DFT results

formula & space group & system & theory & remark & result \\
\hline
Ag$_8$Nb & I4/mmm & - & vdW-DF-cx & - & average DOS within approximately ±0.2 eV of the Fermi level 0.711 states/eV per atom \\
BrH$_3$Pb$_2$ & P$\bar{3}$m1 & - & DFT (r2SCAN) & without LO-TO splitting & ω$_{max}$(Γ) 876 cm⁻¹ \\
Al3AuO6 & P-1 & at 2 GPa & DFT (r2SCAN) & - & directionally averaged hole effective mass (harmonic mean) 2.096 m_e; 50th-percentile optical transition energy 7.322 eV \\
PdFe6 & C2/m & - & PET-OMat-S (machine-learned potential) & - & Hill shear modulus 64.43 GPa; VRH Young's modulus 169.9 GPa; isotropic Poisson ratio (VRH) 0.319; aggregate compressional wave velocity V$_P$ 5.329 km s⁻¹; transverse sound velocity v$_t$ of the polycrystalline aggregate 2.749 km s⁻¹; Θ$_D$ (elastic) 397.2 K \\
NbSSe$_2$Sn$_2$Te$_3$ & Cm & - & rVV10 & - & average DOS within approximately ±0.2 eV of the Fermi level 0.469 states/eV per atom; Hill shear modulus 9.27 GPa; VRH Young's modulus 24.25 GPa; isotropic Poisson ratio (VRH) 0.308 \\
CuLa$_3$S$_7$Zr & P6$_3$ & +2.4% biaxial strain in the (10-10) plane & DFT (r2SCAN) & - & directionally averaged hole effective mass (harmonic mean) 1.814 m_e; elastic strain energy 5.504 meV/atom; mean in-plane normal stress in the tension-positive convention 1.456 GPa \\
FeSbP & Pmn21 & - & rSCAN & - & ΔE$_f$ -0.1 eV/atom \\
H$_2$OSe & Pca2$_1$ & at 1.5 GPa & rev-vdW-DF2 & - & V/N 11 Å³/atom \\
PtSnU & P$\bar{6}$2m & +1.5% uniaxial strain along [1-100], other dimensions held & DFT (PBEsol) & - & mean NN distance 2.859 Å; shortest Sn–neighbor distance in the first coordination shell 2.780 Å; longest center-to-vertex distance in the Sn coordination polyhedron 2.799 Å \\
Fe$_4$W & I4/m & - & PET-OMat-S (machine-learned potential) & without LO-TO splitting & ω$_{max}$(Γ) 252 cm⁻¹ \\
InMn$_7$N$_2$ & P4/mmm & - & DFT (PBEsol) & doubtful & V/N 11 Å³/atom \\
In2Ga2GeO8 & C2/m & - & revTPSS & - & electron effective mass m* 0.23 m_e \\
Cu$_4$MgTi$_3$ & R$\bar{3}$m & - & rMS-RPBEl & - & magnetic moment 0.3 μB/atom \\
AlCo$_7$ & Fm$\bar{3}$m & - & MEAM (force field) & - & V/N 12 Å³/atom \\
CsCuRb$_4$Sb$_2$ & R$\bar{3}$m & +2.25% shear strain between [0001] and [1-100] & vdW-DF-cx & - & elastic strain energy 0.119 meV/atom; shear stress σ$_s$ 0.053 GPa \\
Ag$_3$AlMn$_2$ & P4mm & - & DFT (PBEsol) & - & V/N 15 Å³/atom \\
BiO$_3$Ru & Pm$\bar{3}$m & - & hybrid DFT (HSE06) & - & calculated energy band gap 0.0 eV \\
BiP$_4$Sb$_3$Se$_4$ & P1 & - & rVV10 & - & minimum optical phonon frequency ω$_{min}$ at the Γ point (imaginary modes negative) 27.07 cm⁻¹ \\
Cl$_6$Cs$_2$LiSc & Fm$\bar{3}$m & - & DFT-LDA & doubtful & electron effective mass m* 2.46 m_e \\
HfRuNi4 & F-43m & - & MS1 & - & magnetic moment 0.4 μB/atom \\
IrTl2PO8 & Cmmm & - & DFT-LDA & doubtful: the smearing may have much effect on the result & electron spin polarization in an energy window around E$_F$ 4.30 %; largest local magnetic moment (spin contribution) 0.318 μ_B \\
FH$_6$NSi & R3m & at 2 GPa & r²SCAN+D3(BJ) & - & V/N 9 Å³/atom \\
La$_5$Sb$_6$Sc & C2/m & - & PET-MAD-S 1.6 (machine-learned potential) & - & Hill shear modulus 27.75 GPa; VRH Young's modulus 70.13 GPa; isotropic Poisson ratio (VRH) 0.264; aggregate compressional wave velocity V$_P$ 3.772 km s⁻¹; transverse sound velocity v$_t$ of the polycrystalline aggregate 2.137 km s⁻¹; Θ$_D$ (elastic) 219.5 K \\
GeIn2S4 & C2/m & - & vdW-DF-cx & - & calculated minimum direct band gap 1.103 eV \\
ordered ScP$_{0.5}$As$_{0.5}$ & P6$_3$/mmc & - & DFT (r2SCAN) & - & crystallographic density D$_x$ 4.079 g/cm^3; mean NN distance 2.688 Å; unit-cell edge length a 3.804 Å; lattice parameter c 12.72 Å; mean distance d$_{avg}$ of the 6 nearest atoms from the As site 2.762 Å \\
CaS$_3$V & Cmc2$_1$ & - & DFT (PBEsol) & - & average DOS within approximately ±0.2 eV of the Fermi level 0.508 states/eV per atom; electron spin polarization in an energy window around E$_F$ 72.29 %; largest local magnetic moment (spin contribution) 0.565 μ_B \\
Br$_5$ClGeRb$_2$ & I4mm & - & PBEsol+D3 & - & calculated minimum direct band gap 0.950 eV \\
Ag$_2$HgS$_2$Se$_2$Si & C2 & - & SCAN0 & - & calculated energy band gap 2.0 eV \\
Sb4Te3 & R-3m & - & hybrid DFT (HSE06) & - & V/N 32 Å³/atom \\
Hg$_3$MgSe$_2$Te$_2$ & P3m1 & - & PET-OMat-S (machine-learned potential) & - & C$_{44}$ 10.97 GPa; isotropic Poisson ratio (VRH) 0.343; aggregate compressional wave velocity V$_P$ 2.878 km s⁻¹; transverse sound velocity v$_t$ of the polycrystalline aggregate 1.406 km s⁻¹; Θ$_D$ (elastic) 146.3 K \\
Ti2Ag5 & R-3m & at 12 GPa & EAM (force field) & - & V/N 16 Å³/atom \\
Au$_2$V & Cmcm & -4.5% uniaxial strain along [100], other dimensions held & DFT (r2SCAN) & - & magnetic moment 0.0 μB/atom \\